Q: What does r2SCAN+rVV10 give for PbMo2O5(SeO3)2 (space group P-1)?
A: The net magnetization is 0.0 μB per atom.